Relaxed structures from a DFT study of gaseous Co(CO)(NO)(NCMe); name: (acetonitrile)(carbonyl)(nitrosyl)cobalt

They can include metastable forms and fragments. An ion may have rearranged or come apart. Learned potentials proposed many of the starting structures.

The anion of Co(CO)(NO)(NCMe) (3 C, 1 Co, 3 H, 2 N and 2 O atoms, charge -1, doublet), relaxed in ωB97X-D3(BJ):
11
pbc="F F F"
Co -0.201 1.08 0.205
C -1.555 0.962 -0.873
O -2.424 0.821 -1.624
N -0.34 2.725 1.065
O -1.051 3.712 1.065
C 0.84 -1.978 -0.165
C 0.753 -0.549 0.263
N 1.432 0.246 0.902
H -0.011 -2.535 0.236
H 0.786 -2.042 -1.254
H 1.771 -2.44 0.181
